Simulation summary

With DFT (r2SCAN), we obtain for monoclinic CsYCu2OI4 (space group C2/m) an enthalpy of formation of -1.5 eV per atom.